DFT results

We ran r²SCAN on AlTeS (P2$_1$/c) and found that its mean distance from the Al site to its 5 nearest neighbours is 2.457 Å.